With PET-OMat-S (machine-learned potential), we obtain for a neutral As vacancy in RbNa5As2 in Immm (32-atom cell, from the pure elements) an E_form of 1.88 eV.
With r2SCAN meta-GGA, we obtain for the V_{Ge}⁰ defect (site 9 of 11) in tin germanide (SnGe₁₁) in Pm (supercell of 24 atoms, under tin-rich conditions) an E_form of 2.16 eV.
With r2SCAN meta-GGA, we obtain for the V_{Ca}⁰ defect in SrCa₂LaNi intermetallic in P4/mmm (30-site supercell, all Δμ = 0 relative to the elemental phases) an E_form of 1.16 eV.
Calculations on a neutral In-on-Sb antisite (site 6 of 6) in InGaAl4Sb6 in Pm (48-atom cell, from the pure elements) with DFT (PBEsol) (remark: doubtful) yield an E_form of 1.50 eV.
With r2SCAN+D3(BJ)+SOC, we obtain for the V_{Cd}⁰ defect (site 1 of 3) in ordered Mg₀.₅Cd₀.₅Se in P3m1 (48-site supercell, all Δμ = 0 relative to the elemental phases) (remark: doubtful: it includes the strain energy of another functional's geometry) an E_form of 3.96 eV.
With OFR2, we obtain for a neutral Ge vacancy (next to 2 Ge, 2 Si, 7 Ti and 1 W) in WTi7Si5Ge3 in Pm (32-atom cell, from the pure elements) (remark: doubtful: it includes the strain energy of another functional's geometry) an E_form of 1.71 eV.
With HSE06 hybrid DFT, we obtain for the Si_{Ge}⁰ defect in Ti₃TaGe₂Si₆ in C222 (24-site supercell, all Δμ = 0 relative to the elemental phases) (remark: doubtful: it includes the strain energy of another functional's geometry) an E_form of -0.29 eV.
With r2SCAN meta-GGA, we obtain for the Br_{Sn}⁰ defect in sodium manganese tin bromide (Na₂MnSnBr₆) in R3 (40-site supercell, all Δμ = 0 relative to the elemental phases) (remark: doubtful) an E_form of 3.20 eV.
With SevenNet-l3i5 (machine-learned potential), we obtain for the V_{Ta}⁰ defect in TaNb₂SiC₄ in P3m1 (32-site supercell, all Δμ = 0 relative to the elemental phases) an E_form of 4.12 eV.
With r2SCAN+SOC, we obtain for the V_{C}⁰ defect (site 1 of 3) in niobium titanium carbide (Nb₂Ti₃C₅) in R3̄m (40-site supercell, all Δμ = 0 relative to the elemental phases) (remark: doubtful: it includes the strain energy of another functional's geometry) an E_form of 0.96 eV.
Calculations on the Ga_{In}⁰ defect (site 1 of 4) in In₄Ga₄Se₅Te₃ in Pm (32-site supercell, all Δμ = 0 relative to the elemental phases) with DFT-LDA (remark: doubtful: it includes the strain energy of another functional's geometry) yield an E_form of -0.03 eV.
With MACE-MPA-0 (machine-learned potential), we obtain for the V_{Y}⁰ defect in yttrium scandium indium nitride (Y₂Sc₄InN₇) in R3̄m (42-site supercell, all Δμ = 0 relative to the elemental phases) an E_form of 5.88 eV.
With r2SCAN+D3(BJ)-ATM, we obtain for the Pt_{Zr}⁰ defect (site 1 of 2) in zirconium tin platinum selenide (Zr₂SnPtSe₈) in P3m1 (36-site supercell, all Δμ = 0 relative to the elemental phases) (remark: doubtful: it includes the strain energy of another functional's geometry) an E_form of 4.21 eV.
With HSE06+D3(BJ), we obtain for a neutral Se-on-Te antisite (site 4 of 4) in In8Te4Se3S in P3m1 (48-atom cell, from the pure elements) (remark: doubtful: it includes the strain energy of another functional's geometry) an E_form of -0.30 eV.
With SevenNet-l3i5 (machine-learned potential), we obtain for the V_{Au}⁰ defect in cesium potassium gold antimonide (CsK₃Au₂Sb₂) in Pm (32-site supercell, all Δμ = 0 relative to the elemental phases) (remark: doubtful: it relaxed to a cell whose proportions differ from the given one's by over 8%) an E_form of 1.00 eV.
Calculations on the Cᵢ⁰ defect in Sc₃Ru₂Au intermetallic in P4/mmm (24-site supercell, all Δμ = 0 relative to the elemental phases) with DFT (PBEsol) yield an E_form of 0.79 eV.